First-principles data

diamond cubic silicon, Ga_Si-Vac_Si complex, charge -1, spin 1, about C3v symmetry, nucleus: Si with 4 Si at 2.35 to 2.37 Å, 2.37 Å from the atom with the most spin, mean of 6 alike by r2SCAN on HSE06 geometries => spin density integrated over the atom's Voronoi cell 0.041 electrons
low quartz (silicon dioxide), Si-site vanadium, charge 0, spin 1/2, about C2 symmetry, nucleus: Si with 4 O at 1.61 to 1.62 Å, 3.18 Å from the atom with the most spin, mean of 2 alike by DFT-HSE06 => spin density integrated over the atom's Voronoi cell 0.003 electrons, N_p↑ − N_p↓ in the atom's PAW sphere 0.001 electrons, atomic d spin population ρ_d (PAW sphere) 0.001 electrons
beta-silicon nitride (P6₃/m, #176), Cᵢ center, charge 0, spin 1, about Cs symmetry, nucleus: C with 1 N at 1.40 Å and 3 Si at 1.86 Å, part of the defect, 1.4 Å from the atom with the most spin by r2SCAN on HSE06 geometries => spin density integrated over the atom's Voronoi cell 0.108 electrons
4H-silicon carbide (P6₃mc, #186), N_C-Hᵢ complex, 4H polytype, charge +1, spin 1/2, on the quasi-cubic site of C, about Cs symmetry, nucleus: Si with 4 C at 1.87 to 1.89 Å, 2.46 Å from the atom with the most spin by DFT-HSE06 (remark: this charge is never the stable one) => spin density integrated over the atom's Voronoi cell 0.006 electrons, PAW-sphere s spin population of the atom 0.003 electrons, N_p↑ − N_p↓ in the atom's PAW sphere 0.003 electrons, atomic d spin population ρ_d (PAW sphere) -0.001 electrons